Simulation summary

| Formula | Symmetry | Functional | Remark | Result |
|---|---|---|---|---|
| RbKAuBi | Ama2 | r2SCAN | doubtful | static dielectric constant 13.2 |
| Zn3InAlS6 | R3 | r2SCAN | - | volume 21.5 Å³ per atom |
| PdNiSi2 | Cm | PBEsol | - | volume 12.8 Å³ per atom |
| BaSbO3 | C2/m | HSE06 | - | formation energy -2.01 eV per atom |
| Pb2CdS3 | Immm | PBEsol | - | lowest optical phonon at the zone centre (negative if imaginary) -28.90 cm⁻¹ |
| Cd3S2Se | Immm | PBEsol | - | formation energy -0.51 eV per atom |
| ZrSnO4 | I41/amd | DD-PBE0 | - | calculated smallest direct gap 4.909 eV |
| InGaNBi | P3m1 | r2SCAN | - | volume 23.6 Å³ per atom |